## am-SiO2 with a surface OH concentration of 4.1 per nm², C atom (in C2H6NSi; bonded to 2 H, N and Si) of the adsorbed product of the step O-SiH(NMe2)2* → O-SiH(NMeCH2)* + HNMe2 (earlier: SiH(NMe2)3 binds at O-H and loses NMe2 as HNMe2), coverage 0.69 per nm²
PBEsol ΔSCF on r²SCAN+rVV10 geometries results
remark: not checked against measurements; one small patch, and a learned potential made the glass; the surface is metastable, as it has a lower form; the product may have lower forms
shift in carbon 1s binding energy from that of carbon bonded to 3 H and N in tris(dimethylamino)silane vapour: -0.20 eV